Computed values

Crystal	Case	Theory	Remark	E<sub>rel</sub> of the parent crystal (reference: bulk monoclinic P21/c) [meV per cation]
unsupported (110) nanosheet comprising 6 cationic layers of t-HfO<sub>2</sub> (P42/nmc)	indexed with a = 3.6 Å, b = 3.6 Å, c = 5.2 Å, coverage of 1 HF per 26 Å² on each surface	r²SCAN on r²SCAN+rVV10 geometries	not checked against measurements	147.5
unsupported (110) nanosheet comprising 6 cationic layers of t-Hf<sub>0.5</sub>Zr<sub>0.5</sub>O<sub>2</sub> (P42/nmc)	indexed with a = 3.6 Å, b = 3.6 Å, c = 5.2 Å, alternating Hf/Zr layers, coverage of 2 HF per 26 Å² surface cell on each side	r²SCAN on r²SCAN+rVV10 geometries	not checked against measurements	114.1
isolated slab with 2 metal-atom layers built from bulk ferroelectric Pca21 ZrO<sub>2</sub> in the (111) orientation	polar axis ∥ c, bare, relaxed in-plane cell, as-cut areas, +/− faces defined by as-cut P	one-shot HSE06 on r²SCAN+rVV10 orbitals and geometries	not checked against measurements	62.4